Within PET-OMat-S (machine-learned potential), tetragonal Bi2 O6 Zn1 [P42/mnm, No. 136] is found to have a volume of 13.6 Å³ per atom.

tetragonal Bi1 O6 Pb2 Ta1 [P4/mmm, No. 123] (at p = 3 GPa) was studied in DFT (PBE), where its volume equals 15.3 Å³ per atom.